Computed values

Formula; System; Functional; Remark; Interaction energy ΔE_int at 2 Å [eV]; Interaction energy ΔE_int at 2.2 Å [eV]
Zn + Br system (two neutral atoms in free space); lowest electronic state found, relative to the separate atoms; scalar-relativistic PBE0; not checked against measurements; -1.269; -1.851